First-principles data

H interstitial in amorphous Ga₂O₃, sample #2, 180 atoms by DD-PBE0 + transition-state theory with r2SCAN prefactors (remark: a learned potential made the glass; the activation energy is too high, to judge by measurements) → activation energy of the defect's diffusivity (charge +1, 100 to 400 °C) 1.24 eV, log10 of the diffusivity's Arrhenius prefactor in cm²/s (charge +1, 100 to 400 °C) -1.2
interstitial H in amorphous In-Ga oxide (In:Ga = 1:5), 180-atom sample no. 3 by HISS + transition-state theory with r2SCAN prefactors (remark: a learned potential made the glass; the activation energy is too high, to judge by measurements; the highest saddle's energy is only estimated) → activation energy of the defect's diffusivity (charge +1, 100 to 400 °C) 1.81 eV, log10 of the diffusivity's Arrhenius prefactor in cm²/s (charge +1, 100 to 400 °C) -0.1
an O vacancy in amorphous InGaZnO4, 168-atom sample no. 7 by r2SCAN + transition-state theory (remark: a learned potential made the glass; not checked against measurements; corrected for the glass's own relaxation) → activation energy of the defect's diffusivity (charge +2, 100 to 400 °C) 1.31 eV, log10 of the diffusivity's Arrhenius prefactor in cm²/s (charge +2, 100 to 400 °C) -0.7